Calculated properties

monoclinic Tl₂BiInS₄ (P2/m)
functional: r2SCAN meta-GGA
theoretical density: 6.91 g/cm3
E_hull (compound itself excluded from the hull): 16 meV per atom
cohesive energy of the solid: 3.16 eV atom⁻¹